First-principles data

r2SCAN+rVV10 gives the etch step (*O)3Si(CH3) + HF(g) + NH3(g) → (*O)2SiF(CH3) + *OH + NH3(g) (HF breaking the Si-O back bond, with NH3 as the proton's relay) on amorphous SiO2 slab with 4.1 Si-bound CH3 groups per nm² of surface (Si site with initial Si-O bond lengths of 1.61, 1.64 and 1.66 Å and Si-C of 1.84 Å, cleavage of the 1.66 Å bond, 1.45 nm² surface cell) (remark: may include the release of crowding strain; one patch of a glass that a learned potential made; one site of one small amorphous model) an E_HOMO of the reacted slab (E_vac = 0, any gas product removed) of -7.09 eV, an E_LUMO − E_vac of the slab (after the step, any gaseous product desorbed) of -1.24 eV and a change in supercell dipole along the outward surface normal, from the pre-reaction surface to the post-reaction surface free of gaseous products of -0.10 e Å.
r2SCAN+rVV10 gives the etch step (*Ge)GeF3 + HF(g) → *GeH + GeF4(g) (HF breaking the last Ge-Ge back bond; once the site has reacted with 2 F2) on (2×1)-reconstructed Ge(100) surface with each dimer atom capped by a single F (cell area 1.28 nm²) (remark: its k-points omit Γ, so the gap may be too wide; may include the relief of strain in an etched pit) an E_HOMO of the reacted slab (E_vac = 0, any gas product removed) of -7.30 eV and an E_LUMO − E_vac of the slab (after the step, any gaseous product desorbed) of -5.85 eV.
HSE06//r2SCAN+rVV10 predicts that initially clean Si(100)-p(2×2) with buckled dimers after adsorption of 5.1 H atoms per nm² (1.18 nm² supercell) (remark: r2SCAN+rVV10 missed its lab check on level shifts) has a slab VBM vs. vacuum of -5.34 eV and a lowest empty electronic level of the slab, measured from vacuum of -3.94 eV.
r2SCAN+rVV10 gives the etch step (*N)2SiF2 + HF(g) + NH3(g) → (*N)SiF3 + *NH + NH3(g) (HF breaking the Si-N back bond, with NH3 as the proton's relay; once the site has reacted with 1 HF) on a-Si3N4 with 4.3 NH2/nm² and 4.3 NH/nm² (at the Si atom initially bonded to two F (1.59, 1.61 Å) and two N (1.73, 1.75 Å), 1.75 Å bond cleaved, 1.16 nm² surface cell) (remark: its edge-sharing tetrahedra may be unusually reactive; one patch of a glass that a learned potential made; one site of one small amorphous model; the surface is metastable, as it has a lower form) an E_HOMO of the reacted slab (E_vac = 0, any gas product removed) of -5.15 eV, an E_LUMO − E_vac of the slab (after the step, any gaseous product desorbed) of -1.07 eV and a change in supercell dipole along the outward surface normal, from the pre-reaction surface to the post-reaction surface free of gaseous products of -0.13 e Å.
HSE06//r2SCAN+rVV10 gives hydroxylated wurtzite ZnO(0001), with 5.6 bridging OH per nm², after adsorbing 1.8 HCl per nm² (1.08 nm² cell) (remark: a rebuilt layer, which a real surface needn't reach; the polar slab has an unscreened field) a slab VBM vs. vacuum of -6.57 eV and a lowest empty electronic level of the slab, measured from vacuum of -3.60 eV.
r2SCAN+rVV10 gives the etch step SF4(g) → F (on 1 Ti) + SF3 (on 1 O) (SF4 breaking its S-F bond) on bare anatase TiO2(101) (1.16 nm² cell) a HOMO level of the slab before the etch step (E_vac = 0) of -7.85 eV, a lowest unoccupied orbital energy of the initial slab on the absolute vacuum scale of -4.97 eV and a change in the slab's outward dipole per simulation cell from the unreacted surface to the products before desorption of -0.23 e Å.
r2SCAN+rVV10 gives Si0.5Ge0.5(100)-(2×1) with one H on each dimer atom, after exchanging 0.8 H per nm² for Br (1.23 nm² supercell) (remark: one random arrangement of the alloy; this method missed its lab check on level shifts) a slab VBM vs. vacuum of -5.23 eV and a lowest empty electronic level of the slab, measured from vacuum of -3.79 eV.
HSE06//r2SCAN+rVV10 predicts that initially bare monoclinic HfO2(-111), after adsorbing 0.8 HBr per nm² (1.31 nm² cell) has a slab VBM vs. vacuum of -7.41 eV and a lowest empty electronic level of the slab, measured from vacuum of -2.08 eV.